First-principles data

Zr<sub>5</sub>ScGeN<sub>2</sub>Te (space group Pmmn) by DFT-PBEsol → mean atomic volume 17.0 Å³ per atom